Calculated properties

Q: What does DFT-PBEsol give for monoclinic In8P3As5 (No. 6) (+2% equibiaxial strain in (001))?
A: The E(ε) − E(0) is 7.562 meV atom⁻¹ and the average in-plane stress (tensile positive) is 2.217 GPa.